Simulation summary

a thermal average over PBEsol's bands (fitted to HSE06's, with spin-orbit coupling) run on diamond cubic Si [Fd-3m] finished: holes' conductivity mass on HSE06's bands = 0.380 mₑ
a thermal average over PBEsol's bands (fitted to HSE06's, with spin-orbit coupling) run on beta-gallium selenide, carriers: holes finished: holes' conductivity mass on HSE06's bands = 0.416 mₑ
a thermal average over PBEsol's bands (fitted to HSE06's, with spin-orbit coupling) run on tetragonal AgCu2TaTe4 [No. 111], carriers: holes finished: holes' conductivity mass on HSE06's bands = 0.481 mₑ
a thermal average over PBEsol's bands (fitted to HSE06's, with spin-orbit coupling) run on hexagonal boron arsenide (BAs) [No. 186], carriers: holes finished: holes' conductivity mass on HSE06's bands = 0.404 mₑ
a thermal average over PBEsol's bands (fitted to HSE06's, with spin-orbit coupling) run on tetragonal ZnBe3Te4 [No. 121], carriers: holes finished: holes' conductivity mass on HSE06's bands = 0.451 mₑ
a thermal average over PBEsol's bands (fitted to HSE06's) run on BN [P63/mmc], carriers: holes finished: holes' conductivity mass on HSE06's bands = 1.179 mₑ
a thermal average over PBEsol's bands (fitted to HSE06's) run on AlVO4 [Cmcm], carriers: holes finished: holes' conductivity mass on HSE06's bands = 1.957 mₑ
a thermal average over PBEsol's bands (fitted to HSE06's, with spin-orbit coupling) run on InGa2Al2Sb5 [C2], carriers: holes finished: holes' conductivity mass on HSE06's bands = 0.339 mₑ